1. clean Si(001)-(2×1) surface, band of the antisymmetric stretch of H bonded to two Si (one mode per cell) at the reacting site after the step Si2H6(g) → Si2H5* + H* (at the two atoms of one dimer (bare Si and bare Si)), slab model with a cell area of 2.4 nm²: r2SCAN+rVV10 (remark: not checked against measurements; this method's intensities are noisy on Si and Ge, and weak ones by twofold or more; the product may have lower forms) I$_{IR}$ per cell (E ⊥ surface) 110 km/mol
2. α-cristobalite SiO$_{2}$(101) slab bearing 4.9 single silanols (≡Si-OH) per square nanometer of surface, band of the Si-O stretch of O bonded to Hf and Si (mixed with the bend of OH bonded to Hf and Si; one mode per cell) at the reacting site after the step O-HfCl3* + N2H4 → O-HfCl2(NHNH2)* + HCl (earlier: HfCl4 binds at O-H and loses Cl as HCl), slab model with a cell area of 1.6 nm²: rev-vdW-DF2 (remark: not checked against measurements; the product may have lower forms) I$_{IR}$ per cell (E ⊥ surface) 150 km/mol